DFT results

formula; system; theory; remark; NQCC C_Q for ¹⁷O [MHz]; EFG asymmetry parameter η
amorphous InGaZnO4 (cooled at 270 K/ps); "O atom (bonded to 1 In, 1 Ga and 1 Zn; 3.78 Å from the defect) at interstitial H (charge -1; as a hydroxyl; nearest metals Zn at 2.1 Å, Ga at 2.3 Å, Ga at 2.5 Å, In at 2.9 Å and In at 3.2 Å)"; r2SCAN meta-GGA; "such values missed their lab check; a learned potential made the glass; metals trap two of the electrons, and in HSE06 such forms are almost never as stable as charge +1; includes a lasting rearrangement of the glass"; 6.32; 0.17